Simulation summary

We ran PBE on Cr_W[0] (next to 4 C and 2 N) in C2CrN2W3 in Fmm2, #42 (-2.4% biaxial strain in the (001) plane of the ordered structure, 24-atom supercell, referenced to the pure elements) (remark: doubtful: it includes the strain energy of another functional's geometry) and found that its E_f is -0.23 eV.